First-principles data

Be2PN3 (Cmc21) was studied in PET-OMat-S (machine-learned potential), where its lowest zone-centre optic mode frequency (negative when imaginary) equals 305.4 1/cm.

AlNiPdSiSr (Pma2) was studied in DFT-PBEsol, where its density of states within about 0.4 eV of the Fermi energy equals 0.617 states/eV per atom.